Computed values

PBEsol on HSE06 geometries run on 4H-SiC (P63mc), Mo on Si's site, 4H polytype, charge +1, spin 1/2, on the quasi-cubic site of Si, about Cs symmetry, nucleus: C with 3 Si at 1.88 to 1.91 Å and 1 Mo at 1.98 Å, 1.98 Å from the atom with the most spin, mean of 2 alike (remark: a mean over unlike nuclei or directions) finished: carbon-13 contact hyperfine coupling = -10.1 MHz, axial component b of the carbon-13 hyperfine tensor (A∥ = a + 2b) = 1.96 MHz, spin density integrated over the atom's Voronoi cell = 0.026 electrons
r2SCAN on HSE06 geometries run on diamond (C), S_C–V_C complex, charge -1, spin 1/2, about D3d symmetry, nucleus: C with 4 C at 1.54 to 1.56 Å, 4.42 Å from the atom with the most spin, mean of 6 alike (remark: in a test radical the isotropic part was over 25% off the all-electron value) finished: carbon-13 contact hyperfine coupling = 8.31 MHz, axial component b of the carbon-13 hyperfine tensor (A∥ = a + 2b) = 1.11 MHz